Simulation summary

Formula & Case & Method & Remark & Result \\
\hline
otherwise H-covered Si(110) & band of the torsion of SiH bonded to Si (mixed with the wag of H bonded to two Si; one mode per cell) at the reacting site after the step Si2H5* → SiH* + SiH4(g) (at two bonded surface atoms (Si-Si2H5 and Si-H)), 1.3 nm² cell & r2SCAN+rVV10 & not checked against measurements; this method's intensities are noisy on Si and Ge, and weak ones by twofold or more; the product may have lower forms; less sure, as it couples to atoms that were held & IIR per cell (E ⊥ surface) 0.0 km/mol \\
β-Si₃N₄(0001) with surface densities of 6.0 nm⁻² for NH₂ and 6.0 nm⁻² for NH & band of the Si-N stretch of NH2 bonded to Si (mixed with the motion of the slab's own bonds; one mode per cell) at the reacting site before the step N-MoF5* + N2H4 → N-MoF4(NHNH2)* + HF (earlier: MoF6 binds at N-H and loses F as HF; one surface proton had also moved), 1.5 nm² cell & r2SCAN+rVV10 & not checked against measurements; less sure, as it couples to atoms that were held & IIR per cell (E ⊥ surface) 20 km/mol \\
OH-terminated α-cristobalite SiO₂(101) with 4.9 single Si-OH groups per nm² & band of the scissor of SiH2 bonded to two O (one mode per cell) at the reacting site after the step O-SiH2I* + H2O → O-SiH2(OH)* + HI (earlier: SiH2I2 binds at O-H and loses I as HI), 1.6 nm² cell & PBEsol & not checked against measurements; the product may have lower forms; rough, from few k-points & IIR per cell (in-plane, x + y) 16 km/mol \\
hydroxylated monoclinic HfO2(-111), with 2.3 terminal OH and 2.3 bridging OH per nm² & band of the bend of OH bonded to Hf (one mode per cell) at the reacting site before the step O-H* + HfCl4 → O-HfCl3* + HCl, 1.3 nm² cell & rev-vdW-DF2 & not checked against measurements & IIR per cell (E ⊥ surface) 23 km/mol \\
hydroxylated α-Al₂O₃(0001) with a bridging OH density of 15.3 nm⁻² & band of the bend of OH bonded to two Al (the 4th highest in wavenumber of 4 such; one mode per cell) at the reacting site after the step O-H* + O-HfCl3* → (O)2HfCl2* + HCl (earlier: HfCl4 binds at O-H and loses Cl as HCl), 1.4 nm² cell & rev-vdW-DF2 & not checked against measurements; the product may have lower forms; less sure, as it couples to atoms that were held & IIR per cell (E ⊥ surface) 2.9 km/mol \\
otherwise hydrogen-terminated Ge(110) surface & band of the Si-H stretch of SiH bonded to two Cl and Ge (one mode per cell) at the reacting site after the step SiH2Cl2(g) → SiHCl2* + H* (at two bonded surface atoms (bare Ge and bare Ge)), 1.4 nm² cell & r2SCAN+rVV10 & not checked against measurements; this method's intensities are noisy on Si and Ge, and weak ones by twofold or more; the product may have lower forms & IIR per cell (E ⊥ surface) 0.0 km/mol \\